Simulation summary

| crystal | case | method | remark | initial-state C 1s core-level binding energy shift relative to the pristine crystal for an atom 3.0 Å from the defect center [eV] | initial-state C 1s core-level binding energy shift relative to the pristine crystal for an atom 3.4 Å from the defect center [eV] | initial-state C 1s core-level binding energy shift relative to the pristine crystal for an atom 3.5 Å from the defect center [eV] | initial-state C 1s core-level binding energy shift relative to the pristine crystal for an atom 3.6 Å from the defect center [eV] | initial-state C 1s core-level binding energy shift relative to the pristine crystal for an atom 3.7 Å from the defect center [eV] | initial-state C 1s core-level binding energy shift relative to the pristine crystal for an atom 3.9 Å from the defect center [eV] |
|---|---|---|---|---|---|---|---|---|---|
| 4H-SiC | C–O complex (C_Si–Oᵢ), 4H polytype, charge 0, on the Si site with 4 C at 1.88 to 1.89 Å and the C site with 4 Si at 1.88 to 1.90 Å | r2SCAN | such values missed their lab check | -0.04 | -0.33 | -0.30 | 0.09 | 0.14 | 0.26 |